Q: What does DD-RSH-CAM give for a Cu_i center in rutile magnesium fluoride (remark: a lower state may be missing; the carriers may be the host's own; a charge may not be stable; a further charge may be stable; this method missed its lab check)?
A: The highest stable charge state is 3 e.

Q: What does HSE06 on r2SCAN+rVV10 geometries give for Ti-substituted Pca2₁ HfO2, 6.25% of cation sites ((111) film at -1% biaxial strain, one quasi-random Hf30Ti2O64 cell, uniform polarization reversal with the polar and spacer layers swapping roles)?
A: The calculated energy gap (at the transition state) is 5.13 eV.

Q: What does r2SCAN+rVV10 give for HfBr4 adsorbate on a hydroxylated monoclinic HfO2(-111) surface with terminal and bridging OH coverages of 2.3 and 2.3 per nm², respectively (coverage 0.76 per nm², intact) (remark: at best metastable, as a reacted form is lower in r2SCAN+rVV10; a bond of the surface opens)?
A: The Bader charge on the adsorbate (net, positive for electron loss) is -0.07 e and the vacuum-level change caused by the adsorbate is 0.80 eV.

Q: What does ωB97X-D3(BJ) give for gaseous SiF3(OCH2CF3)⁻ (doublet, anion of: trifluoro(2,2,2-trifluoroethoxy)silane) (remark: the ion is at best metastable)?
A: The maximum Hirshfeld spin population (α − β) of one monoatomic fluorine ligand on the central silicon is 0.11 and the Hirshfeld spin population on the 2,2,2-trifluoroethoxo ligand is 0.04.

Task: estimate the ωB97M-V//ωB97X-D3(BJ) result for the splitting of Ba(OH)2⁺ in vacuum into neutral Ba(OH) and the OH cation (remark: not checked against measurements).
Answer: ΔE of dissociation at 0 K 9.46 eV

Task: estimate the ωB97X-D3(BJ) result for gaseous FeF2(CO)3⁻ (doublet, anion of: tricarbonyldifluoroiron) (remark: a ground state's spin is unsure).
Answer: zero-point vibrational energy 0.761 eV

Task: estimate the LC-ωPBE-D3(BJ)/SMD//B3LYP-D4 result for the aqueous cleavage of the Si-O bond of Si(CH=CH2)(OH)2-OSiH3 (a cluster model of a low-k film or a silane's monolayer) by H3PO4 (3 further explicit waters, etchant at 1 mol/L, associative path) (remark: this method missed its lab check).
Answer: Gibbs energy of activation at 25 °C taken as the largest increase from the reactants or any preceding minimum 80.7 kJ/mol and log10(k_Eyring/s⁻¹) per bond at 25 °C with 1 mol/L etchant -1.3

Q: What does ωB97M-V//ωB97X-D3(BJ) give for gaseous AlI (name: aluminium monoiodide)?
A: The contribution of aluminum 3p atomic orbitals to the molecular orbital holding the excess electron in the relaxed anion is 92 %, the contribution of iodine 5p atomic orbitals to the molecular orbital holding the excess electron in the relaxed anion is 6 % and the rms radius of the added electron's orbital at the anion equilibrium geometry is 2.7 Å.

Task: estimate the r2SCAN+rVV10 result for the reaction Ru(EtCp)(NC4H4) → Ru(EtCp)* + NC4H4* (Ru(EtCp)(NC4H4) = (ethylcyclopentadienyl)(pyrrolyl)ruthenium) on pristine Ru(0001) (1.01 nm² cell) (remark: this method missed its lab check on barriers; a higher saddle may lie on the way; crowded by its periodic images; the adsorbed molecule has a nearly broken bond).
Answer: transition-state energy relative to the adsorbed state 0.76 eV

Q: What does HSE06 give for N occupying the oxygen site in a-In2O3 (at an O site originally bonded to In at 2.06 Å, In at 2.08 Å, In at 2.19 Å, In at 2.24 Å) (remark: a learned potential made the glass; not checked against measurements, and a related check on crystals missed; a single hole may be bound too weakly; one site in one model)?
A: The (+1/0) thermodynamic transition level below the conduction band edge is 0.33 eV, the (0/-1) thermodynamic transition level below the conduction band edge is 0.72 eV, the (+1/0) thermodynamic transition level above the valence band edge is 1.77 eV and the (0/-1) thermodynamic transition level above the valence band edge is 1.38 eV.

Q: What does r2SCAN give for a Zn atom (bonded to 4 O at 1.96 to 2.07 Å) in amorphous mixed oxide of indium, gallium and zinc in the atomic proportions 1:1:4 (defect-free, quenched sample 1) (remark: such values missed their lab check; a learned potential made the glass)?
A: The nuclear quadrupole coupling constant C_Q of ⁶⁷Zn is 30.3 MHz and the asymmetry ηQ of the quadrupole coupling tensor is 0.52.

Task: estimate the ωB97M-V//PBE0-D3(BJ) result for the gas-phase reaction V(NtBu)F3 → V(NtBu)F2 + F.
Answer: bond-breaking enthalpy at 298 K 474.6 kJ/mol, Gibbs energy change on reaction at 298 K and 1 bar 427 kJ/mol, Gibbs energy change on reaction at 500 K and 1 bar 394 kJ/mol and Gibbs energy change on reaction at 700 K and 1 bar 361 kJ/mol

Task: estimate the HSE06 on r2SCAN+rVV10 geometries result for a free-standing Hf0.5Zr0.5O2 slab (parent phase: tetragonal P42/nmc, orientation: (110), cation layers: 8) (indexed on a 3.6 × 3.6 × 5.2 Å cell, Hf and Zr in alternate planes, bare) (remark: this method missed its lab check; it may have no barrier to the lower form; only metastable; the k-mesh can miss a band edge).
Answer: ionisation energy from the bulk band edge (mean of both faces) 8.70 eV

Task: estimate the rev-vdW-DF2 result for the band of the Si-Cl stretch of Cl bonded to Si (mixed with the motion of the slab's own bonds; one mode per cell) at the reacting site after the step Si-H* + HfCl4 → Si-Cl* + HfHCl3 on H-terminated Si(100)-(2×1) (one H per dimer atom) (1.2 nm² cell) (remark: not checked against measurements; the product may have lower forms).
Answer: absolute IR intensity A per cell (E-field perpendicular to the surface) 24 km/mol

Task: estimate the scalar-relativistic r2SCAN result for an isolated neutral B–V atom pair (lowest electronic state found).
Answer: energy of the second-lowest electron configuration found relative to the lowest at r = 0.7 Å 0.49 eV, energy of the second-lowest electron configuration found relative to the lowest at r = 0.8 Å 0.25 eV, energy of the second-lowest electron configuration found relative to the lowest at r = 0.9 Å 0.30 eV, energy of the second-lowest electron configuration found relative to the lowest at r = 1 Å 0.52 eV, energy of the second-lowest electron configuration found relative to the lowest at r = 1.1 Å 0.63 eV and energy of the second-lowest electron configuration found relative to the lowest at r = 1.2 Å 0.66 eV

Q: What does HSE06 give for a Mo_i center in hexagonal lanthana (remark: a lower state may be missing; a further charge may be stable; this method missed its lab check)?
A: The highest stable charge state is 6 e and the lowest stable charge state is 0.00 e.